DFT results

Q: What does PBE give for HfTaSi (Pnma)?
A: The volume is 18 Å³/atom.

Q: What does MACE-MPA-0+D3(BJ) (machine-learned potential) give for GaAlO3 (Cm) (uniaxial [010] strain of +2%)?
A: The volume is 10 Å³/atom.

Task: estimate the RPBE result for a two-dimensional crystal of BP.
Answer: electron affinity 4.1 eV

Task: estimate the HSE06@PBE result for HfSSe (P3m1).
Answer: calculated smallest direct gap 1.981 eV

Q: What does MACE-MPA-0 (machine-learned potential) give for MgCdAl4O8 (F-43m)?
A: The volume is 10 Å³/atom.

Task: estimate the PBE result for PdCo2IrGe2 (P-6m2).
Answer: density of states within about 0.2 eV of the Fermi level 0.854 states/eV per atom, spin polarisation near the Fermi level -37.94 % and largest spin moment on one atom 1.193 μB

Task: estimate the LDA result for Y3In5N8 (Cmm2) (+1.2% biaxial strain in the (001) plane).
Answer: energy relative to the unstrained cell 3.938 meV/atom and mean in-plane stress, positive in tension 4.367 GPa

Task: estimate the MS2 result for a sheet of InSbTe3 (remark: doubtful).
Answer: ionization energy 5.3 eV